Calculated properties

With r2SCAN+U, we obtain for NaCa2Mn2(AsO4)3 (I41/acd) a volume per atom of 12.3 Å3/atom.